Calculated properties

heavily Te-doped InN (P6₃mc) at a doping level of 8.9×10²⁰ cm⁻³ (2.78% of N replaced) (periodically repeated neutral dopants, lattice constants fixed at the undoped r2SCAN values, no SOC) was studied in HSE06 on r2SCAN geometries (remark: this method missed its lab check), where its theoretical doped-minus-undoped band gap difference using the host-like band edges equals -0.097 eV.
Within TASK on r2SCAN geometries, Cl-doped cubic ZnS (F-43m) with 1.56% of the S sites substituted (4.0×10²⁰ cm⁻³) (periodically repeated neutral dopants, lattice constants fixed at the undoped r2SCAN values, no SOC) (remark: the same calculation in HSE06 missed its lab check) is found to have a theoretical doped-minus-undoped band gap difference using the host-like band edges of -0.052 eV.